{"formula": "CaGa4O7", "sg": "C2/c", "case": "+2.4% uniaxial strain along [100], other dimensions held", "xc": "HSE", "theoretical band gap [eV]": 4.3}